DFT results

- [Au(C₂H₈N₂)₂]3+ cation in aqueous media, square planar, singlet, ligand bound by 4 amine N; ligand, in any protonation state: ethylenediamine: B3LYP-D4/C-PCM with no outer waters bond length from Au to the ligand's amine N 2.062 Å